| compound | system | method | remark | adiabatic ionisation potential (AIP) [eV] |
|---|---|---|---|---|
| gaseous CrCp(CO)(NO) | name: carbonyl(cyclopentadienyl)(nitrosyl)chromium | B2GP-PLYP-D3(BJ)//ωB97X-D3(BJ) | not checked against measurements; a ground state's spin is unsure | 7.02 |
| gaseous FeBr2(CO)2 | name: dibromodicarbonyliron | CCSD(T)//ωB97X-D3(BJ) | not checked against measurements; a ground state's spin is unsure | 8.70 |